With the study of a defect (r2SCAN, against HSE06's band edges), we obtain for a Cl interstitial (Cl(i)) in skutterudite cobalt triarsenide (space group Im-3, #204) a defect formation energy (DFE) with E_F at the center of the band gap, under defect-favoring growth conditions of 0.05 eV and a ΔE_f of the interstitial (E_F at mid-gap, μ of the pure element) of -1.15 eV. With DFT-r2SCAN, we obtain for Sr2RhCu2 (space group Immm, #71) a mean formation energy of a set of vacancies of 0.97 eV. With DFT-r2SCAN, we obtain for Li2NiSn3O8 (space group P4_332, #212) a theoretical density of 5.61 g/cc, an energy relative to competing phases of 2 meV atom⁻¹ and an E_coh per atom of 4.70 eV per atom. Calculations on Ca3Bi2O (space group Cmcm, #63) with r2SCAN+rVV10, with faces that a learned potential relaxed and DFT didn't yield a formation energy of a 5 nm nanoparticle from MLIP-relaxed slabs (no DFT relaxation) of -1.552 eV per atom. With DD-RSH-CAM with spin-orbit coupling, we obtain for Ba2Hf3O8 (space group C2/m, #12) a calculated energy gap of 7.26 eV. Calculations on Ti3V2N3 (space group I4/mmm, #139) with DFT-r2SCAN yield a theoretical density of 5.66 g/cc, an energy relative to competing phases of 0 meV atom⁻¹, an E_coh per atom of 6.22 eV per atom and a DOS at E_F of 0.49 per eV per atom. Calculations on the (311) surface plane of Sc2TiIr5B2 (space group P4/mbm, #127) with DFT-PBEsol yield a WF of 4.43 eV. Calculations on AlSbO4 (aluminum antimonate) (space group Cmmm, #65) with DFT-r2SCAN yield a net spin moment of 0.00 Bohr magnetons per atom.